First-principles data

Calculations on the gas-phase reaction Hf(NiPr2)(OMe)3 → Hf(OMe)3 + NiPr2 with a collision-limit estimate on CCSD(T)//PBE0-D3(BJ) (remark: not checked against measurements) yield a log10 of an upper bound on the high-pressure rate constant in s⁻¹ at 200 °C of -21.3, a log10 of an upper bound on the high-pressure rate constant in s⁻¹ at 300 °C of -14.0 and a log10 of an upper bound on the high-pressure rate constant in s⁻¹ at 400 °C of -8.8. Calculations on the gas-phase reaction CrCp2 → CrCp + Cp with a collision-limit estimate on CCSD(T)//PBE0-D3(BJ) (remark: not checked against measurements; a ground state's spin is unsure; the program warned about an electronic state) yield a log10 of an upper bound on the high-pressure rate constant in s⁻¹ at 200 °C of -26.4, a log10 of an upper bound on the high-pressure rate constant in s⁻¹ at 300 °C of -18.2 and a log10 of an upper bound on the high-pressure rate constant in s⁻¹ at 400 °C of -12.4.